Calculated properties

| crystal | symmetry | system | theory | remark | surface energy [J/m2] |
|---|---|---|---|---|---|
| trigonal WCoNi2Si5(11-20) surface | P3m1 | 7.5 Å film | vdW-DF-cx | doubtful: it includes the strain energy of another functional's geometry | 2.26 |
| tetragonal Sc4ZrNi5(110) surface | P4/mmm | 6.6 Å film | r2SCAN meta-GGA | - | 1.46 |
| tetragonal CaZrP(001) surface | P4/nmm | 7.7 Å film | PET-OMat-S (machine-learned potential) | - | 0.28 |
| tetragonal BaCa2Mg(110) surface | P4mm | 8.7 Å film | DFT (PBEsol) | - | 0.49 |
| HfZr2Cu | P4/mmm | (110) surface, 8.9 Å film | r2SCAN meta-GGA | - | 1.78 |
| orthorhombic UPb2(100) surface | Cmmm | 4.5 Å film | DFT-LDA | doubtful: it includes the strain energy of another functional's geometry | 0.76 |
| ZrPt2Si2 | P4/nmm | (100) surface, 3.9 Å film | r2SCAN+SOC | doubtful: it includes the strain energy of another functional's geometry | 1.60 |
| tetragonal Ti2Rh4Ni2B(101) surface | I4/mmm | 17.7 Å film | DFT (PBEsol) | - | 2.49 |
| CdHgSe2 | Cm | (010) surface, 10.8 Å film | r2SCAN+D3(BJ)-ATM+SOC | doubtful: it includes the strain energy of another functional's geometry | 0.37 |
| trigonal LaRuSbO6(11-20) surface | P312 | 5.3 Å film | r2SCAN meta-GGA | - | 1.06 |
| orthorhombic RbAu2AsS4(010) surface | I222 | 11.8 Å film | HISS | doubtful: it includes the strain energy of another functional's geometry | 0.08 |
| rhombohedral La4Zn3Ga(11-20) surface | R-3m | 7.8 Å film | HSE06 hybrid DFT | doubtful: it includes the strain energy of another functional's geometry | 0.82 |
| Rh2Pt | I4/mmm | (101) surface, 10.5 Å film | HSE12 | doubtful: it includes the strain energy of another functional's geometry | 2.27 |
| Na3CoO2 | P42/mnm | (100) surface, 4.6 Å film | DFT (PBEsol) | - | 0.45 |
| monoclinic ordered Cd0.8Hg0.2S0.6Te0.4(010) surface | Cm | 8.6 Å film | Stillinger-Weber (force field) | - | 0.69 |
| LaScGa2 | Fm-3m | (110) surface, 5.0 Å film | DFT-LDA | doubtful: it includes the strain energy of another functional's geometry | 1.10 |
| MoCo3Al2 | P4/mmm | (110) surface, 7.7 Å film | r2SCAN meta-GGA | doubtful: it includes the strain energy of another functional's geometry | 2.71 |
| tetragonal AuAgIn(110) surface | I4mm | 4.5 Å film | DFT-LDA | doubtful: it includes the strain energy of another functional's geometry | 1.08 |
| hexagonal Ca2VIr3(10-10) surface | P63/mmc | 4.7 Å film | PET-OMAD-S (machine-learned potential) | - | 1.52 |
| rhombohedral ordered Hg0.4Zn0.6Se0.4Te0.6(11-20) surface | R3m | 4.3 Å film | DFT (PBEsol) | - | 0.22 |
| rhombohedral BaPtAl2(11-20) surface | R3m | 8.7 Å film | optB88-vdW | doubtful: it includes the strain energy of another functional's geometry | 0.90 |
| CoPt2Cu | P4/mmm | (110) surface, 5.7 Å film | HSE06 hybrid DFT | doubtful: it includes the strain energy of another functional's geometry | 1.85 |
| orthorhombic ordered Ga0.5Al0.5As0.5Sb0.5(100) surface | Pmm2 | 10.5 Å film | WC | doubtful: it includes the strain energy of another functional's geometry | 0.69 |
| hexagonal La2O2S | P-3m1 | (11-20) surface, 8.0 Å film | DFT-LDA | doubtful: it includes the strain energy of another functional's geometry | 1.12 |